* monoclinic hafnium(IV) oxide, interstitial Ta (Ta_i) diffusion, doubly positive, unpaired electrons: 1: RPA+ on HSE06's orbitals (remark: this method missed its lab check) E_mig for diffusion along [1 0 1] 2.75 eV
* zircon-type ZrSiO4, interstitial Li (Li_i) diffusion, singly positive: r2SCAN meta-GGA migration barrier height along [0 0 1] 0.07 eV, upper limit of the migration energy for three-dimensional diffusion 1.57 eV
* ordered zincblende InGaAs2, interstitial He (He_i) diffusion, net charge 0: RPA+ on r²SCAN's orbitals migration barrier in the (0 0 1) plane 0.49 eV
* Sr3Sn2O7 (Cmcm), interstitial Sr (Sr_i) diffusion, ion charge: 2, path: the easiest: HSE06 on a learned potential's paths migration barrier 1.10 eV
* zincblende boron nitride, interstitial Au (Au_i) diffusion, singly negative: r2SCAN meta-GGA Em (3D) 5.45 eV
* α-quartz silicon(IV) oxide, interstitial P (P_i) diffusion, singly negative: HSE06 hybrid DFT migration barrier height along [0 0 1] 1.34 eV
* Ca2Bi2O7 (Imma), Ca migration by the vacancy mechanism, charge: 2, path: the easiest: r²SCAN on a learned potential's paths migration barrier 1.41 eV
* famatinite-type Cu3AsSe4, Cu diffusion via vacancies, path: the easiest: r²SCAN on a learned potential's paths migration barrier 0.74 eV
* Si2N2O, Ni migration by the interstitial mechanism, orthorhombic, charge 0: RPA+ on r²SCAN's orbitals (remark: this method missed its lab check) E_mig for diffusion along [0 0 1] 0.62 eV
* bixbyite yttrium sesquioxide, interstitial Mn (Mn_i) diffusion, triply positive, unpaired electrons: 4: HSE06 hybrid DFT (remark: r2SCAN's barrier changed by -0.33 eV from the smaller supercell to the larger, so it may not be converged in the cell's size) Em (3D) 1.07 eV
* β-gallium sesquioxide, migration of the Al_Ga–V_Ga pair, triply negative: HSE06 hybrid DFT (remark: r2SCAN's barrier changed by -0.31 eV from the smaller supercell to the larger, so it may not be converged in the cell's size) migration barrier height along [0 1 0] 2.27 eV, energy of the highest saddle point for an impurity jump 2.27 eV
* ZnS (F-43m), Ga migration by the interstitial mechanism, zinc-blende, charge +1: HSE06 hybrid DFT Em (3D) 0.34 eV
* InP (F-43m), Y migration by the vacancy mechanism, zinc-blende, on In's site, paired with a vacancy of In, charge -3: HSE06 hybrid DFT Em (3D) 1.83 eV, energy of the highest saddle point for an impurity jump 0.39 eV
* Ca4EuO(BO3)3 (europium calcium oxoborate) (Cm), Ca diffusion via vacancies, ion charge: 2, path: the easiest: HSE06 on a learned potential's paths migration barrier 0.72 eV
* BAs (F-43m), Na migration by the interstitial mechanism, zinc-blende, charge +1: r2SCAN meta-GGA Em (3D) 1.98 eV
* antiperovskite Ba3SnO (Pm-3m), O migration by the interstitial mechanism, path: the easiest: r²SCAN+rVV10 on a learned potential's paths migration barrier 0.70 eV
* InGaZnO4 (P2/m), Fe migration by the interstitial mechanism, ordered crystalline, charge +3, unpaired electrons: 5: HSE06 hybrid DFT migration barrier height along [0 1 0] 1.16 eV
* rutile tin(IV) oxide, interstitial N (N_i) diffusion, triply positive: RPA+ on r²SCAN's orbitals (remark: this method missed its lab check) E_mig for diffusion along [0 0 1] 0.58 eV
* Cu2(PO4)F (C2/c), Cu diffusion via vacancies, ion charge: 2, path: the easiest: HSE06 on a learned potential's paths migration barrier 0.91 eV
* diamond-cubic carbon, interstitial Sb (Sb_i) diffusion, net charge 0, unpaired electrons: 1: HSE06 hybrid DFT Em (3D) 5.82 eV
* anatase titanium(IV) oxide, interstitial P (P_i) diffusion, net charge +5: HSE06 hybrid DFT Em (3D) 2.49 eV
* Pt (Fm-3m), Zn migration by the vacancy mechanism, fcc, on Pt's site, paired with a vacancy of Pt: r2SCAN meta-GGA Em (3D) 1.24 eV, energy of the highest saddle point for an impurity jump 0.53 eV, activation energy of diffusion 1.85 eV, monovacancy formation energy 0.58 eV, solute-vacancy binding energy (positive = attractive) -0.04 eV
* 4H-carborundum, interstitial Ti (Ti_i) diffusion, doubly positive, unpaired electrons: 2: r2SCAN meta-GGA (remark: this method missed its lab check) migration barrier in the (0 0 1) plane 3.00 eV
* corundum aluminum(III) oxide, interstitial He (He_i) diffusion, net charge 0: r2SCAN meta-GGA (remark: this method missed its lab check) Em (3D) 2.35 eV